At the r2SCAN+rVV10 with HSE06 band edges level, I4mm BaSrTi2O6(100) [perovskite (110)] on P-4m2 AlInAs2(112) [zincblende (110)] shows a valence offset (film less substrate) of -3.24 eV and a conduction offset (film less substrate) of -1.33 eV.

According to r2SCAN+rVV10 with HSE06 band edges, R-3m B6P(01-12) on Cmcm Ta3N5(001) has a valence offset (film less substrate) of 0.893 eV and a conduction offset (film less substrate) of 1.86 eV.

At the r2SCAN+rVV10 with HSE06 band edges level, the β-YSF(10-10)/orthorhombic CsPbBr3(010) interface shows a valence offset (film less substrate) of -1.09 eV and a conduction offset (film less substrate) of 0.773 eV.

At the r2SCAN+rVV10 with HSE06 band edges level, the tetragonal ZnGeP2(110)/cubic ZnS(110) interface shows a valence offset (film less substrate) of 1.26 eV and a conduction offset (film less substrate) of -0.274 eV.

According to r2SCAN+rVV10 with HSE06 band edges, the rhombohedral CaCO3(10-11)/α-SnWO4(010) interface, fit 2 has a valence offset (film less substrate) of -0.917 eV and a conduction offset (film less substrate) of 4.44 eV.

At the r2SCAN+rVV10 with HSE06 band edges level, the trigonal BaMg2As2(0001)/trigonal SrMg2As2(0001) interface, fit 3 shows a valence offset (film less substrate) of -0.0200 eV and a conduction offset (film less substrate) of -0.305 eV.

At the r2SCAN+rVV10 with HSE06 band edges level, Fm-3m CdO(100) on P-4m2 Ga2AsP(100) [zincblende (110)] shows a valence offset (film less substrate) of -1.69 eV and a conduction offset (film less substrate) of -2.58 eV.

At the r2SCAN+rVV10 with HSE06 band edges level, Fm-3m PbTe(100) on Fm-3m SnTe(100) shows a valence offset (film less substrate) of -0.735 eV and a conduction offset (film less substrate) of -0.604 eV.

According to r2SCAN+rVV10 with HSE06 band edges, the ε-GaSe(0001)/palmierite-type Ba3V2O8(0001) interface has a valence offset (film less substrate) of 0.327 eV and a conduction offset (film less substrate) of -3.23 eV.

At the r2SCAN+rVV10 with HSE06 band edges level, the cubic KCl(100)/CsCl-type TlCl(100) interface, fit 2 shows a valence offset (film less substrate) of -2.13 eV and a conduction offset (film less substrate) of 2.20 eV.

At the r2SCAN+rVV10 with HSE06 band edges level, the zinc-blende ZnTe(110)/cubic Lu2O3(110) interface shows a valence offset (film less substrate) of 2.43 eV and a conduction offset (film less substrate) of -1.25 eV.

According to r2SCAN+rVV10 with HSE06 band edges, the monoclinic Ga4GeO8(20-1)/hexagonal CdSe(0001)A interface has a valence offset (film less substrate) of -2.73 eV and a conduction offset (film less substrate) of 0.0629 eV.

According to r2SCAN+rVV10 with HSE06 band edges, P2/c ZnWO4(110) on I-42d CuBSe2(110) has a valence offset (film less substrate) of -3.44 eV and a conduction offset (film less substrate) of -1.44 eV.

According to r2SCAN+rVV10 with HSE06 band edges, the hexagonal ZnO(0001)A/cubic CeO2(111) interface has a valence offset (film less substrate) of 0.457 eV and a conduction offset (film less substrate) of -0.499 eV.

At the r2SCAN+rVV10 with HSE06 band edges level, the orthorhombic LaOS(111)/triclinic In4Sn3O12(001) interface shows a valence offset (film less substrate) of 2.61 eV and a conduction offset (film less substrate) of 2.34 eV.

At the r2SCAN+rVV10 with HSE06 band edges level, the cubic CdSe(110)/rhombohedral BaTiF6(01-12) interface shows a valence offset (film less substrate) of 4.60 eV and a conduction offset (film less substrate) of -0.643 eV.